Computed values

| Compound | Space group | System | Functional | Remark | Result | experiment |
|---|---|---|---|---|---|---|
| cubic Cu2HgTi | Fm-3m, #225 | - | anisotropic Eliashberg theory in r2SCAN | - | anisotropic Migdal–Eliashberg critical temperature Tc calculated with r²SCAN 0.1 K | - |
| Rb2Zn2AsP | P-6m2 | - | r²SCAN | - | formation enthalpy -0.6 eV/atom | - |
| tetragonal Ir2LaSi2 | I4/mmm, #139 | - | r²SCAN | - | electron-phonon resistivity at 300 K along the direction of highest conductivity 8.98 uOhm cm; electrical resistivity anisotropy ratio (max/min) 2.80; ρph(77 K) from Ziman's formula with r2SCAN 2.26 uOhm cm; temperature coefficient of the phonon-limited resistivity at 300 K in r2SCAN 0.38 % per K; Drude mean free time of electrons at 300 K from the r2SCAN functional 18.3 fs; r2SCAN plasma frequency 4.13 eV | - |
| cubic Li2PdSi | F-43m, #216 | - | r²SCAN | - | volumetric mass density 4.78 g/cm^3; cohesive energy 3.52 eV/atom; DOS at EF 0.32 per eV per atom | - |
| Pb2Ta2O7 | Ima2 | - | HSE06 | - | atomic volume 14 Å³/atom | - |
| rhombohedral AgNb2O6Rb | R3m, #160 | - | r²SCAN | - | volumetric mass density 6.03 g/cm^3; E_compound − E_competing phases 44 meV/atom; cohesive energy 5.72 eV/atom | - |
| ZrNbS6 | Pm | - | r2SCAN+D4 | - | electron density-of-states effective mass 1.37 m_e; minimum interband spacing to the next-higher band over near-edge electron states 0.77 eV; effective electron mass mn* in the direction of lowest mass 0.33 m_e; largest principal value of the conduction-band effective mass tensor 3.78 m_e; interband spacing to the next-higher band at the electron band edge 1.39 eV; m*_DOS,h 8.68 m_e | - |
| trigonal Cu4NaS4 | P-3m1, #164 | - | r²SCAN | - | volumetric mass density 4.45 g/cm^3; E_compound − E_competing phases 9 meV/atom; DOS at EF 0.25 per eV per atom | - |
| orthorhombic CdH2O2 | Fdd2, #43 | - | HSE06 | - | calculated minimum direct band gap 3.59 eV | - |
| sulvanite-type Cu3NbS4 | - | - | r2SCAN, averaged at 300 K | - | avg. mh* 0.98 m_e | - |
| tetragonal IInLi | P4/nmm, #129 | - | r2SCAN+rVV10 | - | formation enthalpy -0.8 eV/atom | - |
| rhombohedral BaHN | R3m, #160 | - | r²SCAN | - | net spin moment 0.0 Bohr magnetons per atom | - |
| Hg3Te2Cl2 | I213 | - | r2SCAN+rVV10 | - | volumetric mass density 7.63 g/cm^3; E_compound − E_competing phases -59 meV/atom; cohesive energy 1.96 eV/atom | density = 7.12 g/cm³ (powder) |
| tetragonal In2P3S12Sc | I-4, #82 | - | r2SCAN, of the electrons alone, at long wavelengths | - | birefringence magnitude 0.010; refractive index 2.321 | - |
| monoclinic AgF4H3 | C2/m, #12 | - | r2SCAN+D4 | - | net spin moment 0.0 Bohr magnetons per atom | - |
| cubic C3Ta4 | Pm-3m, #221 | - | r²SCAN | - | atomic volume 12 Å³/atom | - |
| hexagonal CuSiSr | P-6m2, #187 | - | PBEsol | - | net spin moment 0.0 Bohr magnetons per atom | - |
| tetragonal Al2CaZn2 | I4/mmm, #139 | wavelength: 633, thickness: 10 | PBEsol | - | plasma energy (minimum over polarisation directions) 6.01 eV; plasma frequency anisotropy ωp,mid/ωp,max along the principal axes 1; R at 633 nm 59 %; quasi-static Q_LSPR (−ε1/ε2) at 633 nm 0.03; L* colour parameter 83; CIELAB a* -5 | - |
| ScZn2Ga3 | P-3m1 | - | r2SCAN, from the optical spectrum | - | plasma frequency of the Drude term 4.30 eV | - |
| Li3Ba2F7 | P-421m | - | r²SCAN | - | hydrostatic piezoelectric coefficient dh 0.0 pC/N; largest shear piezoelectric strain constant 5.7 pC/N; max. thickness-shear k² 1.0 % | - |
| trigonal Hg2InNaO4 | P-3m1, #164 | - | r²SCAN | - | net spin moment 0.0 Bohr magnetons per atom | - |
| Cs2OsWO8 | I-42m | gap: HSE06, wavelength: 589, thickness: 500 | an independent-particle absorption spectrum (r2SCAN, shifted to HSE06's gap) | on HSE06's gap | absorption coefficient at 589 nm 0.00 per μm; theoretical maximum solar cell efficiency for a film 500 nm thick 14.5 %; n at 589 nm 2.19; optical birefringence at 589 nm 0.200 | - |
| cubic AsK3O3 | P2_13, #198 | temperature: 300 | r²SCAN | - | maximum directional lattice thermal conductivity at 300 K from the Boltzmann transport equation with r2SCAN 0.71 W m⁻¹ K⁻¹; average LTC at 300 K excluding isotope scattering, from r2SCAN Boltzmann transport calculations 0.71 W m⁻¹ K⁻¹; four-phonon scattering fraction for heat-carrying modes at 300 K from the Boltzmann transport equation with r2SCAN 25 %; phonon MFP at 50% of cumulative κL at 300 K from the Boltzmann transport equation with r2SCAN 8.0 nm | - |
| tetragonal Ba2Ca2OP2 | I4/mmm, #139 | - | r2SCAN+rVV10 | - | volumetric mass density 4.04 g/cm^3; E_compound − E_competing phases -67 meV/atom; cohesive energy 4.63 eV/atom | - |
| rock-salt CTi | Fm-3m, #225 | - | PBEsol | - | electrical resistivity anisotropy ratio (max/min) 1.00; electron-phonon resistivity at 300 K along the direction of highest conductivity 12.49 uOhm cm; resistivity of a square wire of width 8 nm at 300 K 35.2 uOhm cm; Drude transport lifetime τtr at T = 300 K 30.3 fs; ħω_p (PBEsol) 3.59 eV; electron-phonon resistivity at 77 K in the Ziman approximation 0.42 uOhm cm | - |
| orthorhombic Al2MgSr2 | Immm, #71 | - | r²SCAN | - | formation enthalpy -0.2 eV/atom | - |
| ScGeS3 | R-3 | - | LDA | - | calculated minimum direct band gap 1.18 eV | - |
| In9Ta4F24 | P-3 | - | a learned potential, on a structure that the potential relaxed and DFT didn't | - | V_MLIP (MLIP-relaxed geometry, not DFT-relaxed) 19.71 Å³/atom; MLIP formation energy (MLIP-relaxed structure, no DFT relaxation) -2.557 eV/atom; MLIP energy above competing phases (MLIP-relaxed structure, no DFT relaxation) 61 meV/atom | - |
| rhombohedral C2MoZr | R-3m, #166 | - | r²SCAN | - | net spin moment 0.0 Bohr magnetons per atom | - |
| HgCN2 | P21/c | - | r2SCAN+D4 | without LO-TO splitting | ω_max(Γ) 2113 cm-1 | - |
| cubic H6IrLi2Ni | Fm-3m, #225 | element: H | a learned potential, harmonic, on a structure that the potential relaxed and DFT didn't | - | lowest Γ-point optical phonon frequency from a machine-learned potential (negative if imaginary) -195 cm-1; highest Γ-point phonon frequency without LO-TO splitting (machine-learning potential) 2152 cm-1; MLIP-predicted frequency of the softest cell-doubling mode (negative for an unstable mode) -185 cm-1; wavenumber of the largest imaginary mode from a machine-learned force field (written as negative, 0 if absent) -195 cm-1; phonon ω_max (MLIP) 2153 cm-1 | - |
| trigonal H3ISr2 | P-3m1, #164 | - | r2SCAN+rVV10 | - | pressure dependence of the mean index of refraction d⟨n⟩/dP 14.97 10⁻³ per GPa; maximum stress-optic constant C 14.84 per TPa; maximum acousto-optic figure of merit M2 for longitudinal waves 10.81 10⁻¹⁵ s³/kg; Brillouin figure (n⁷p²/ρv)_max 293 10⁻⁹ m² s/kg | - |